DFT results

r²SCAN+rVV10 run on SnGe3Si6 [#44] (remark: doubtful: it includes the strain energy of another functional's geometry) finished: formation energy per atom = 0.05 eV atom⁻¹
PET-OMat-S (machine-learned potential) run on CaBi [#194], under biaxial strain of -0.8% in the (0001) plane finished: strain energy per atom = 1.337 meV atom⁻¹, avg. in-plane stress (+ = tension) = -0.796 GPa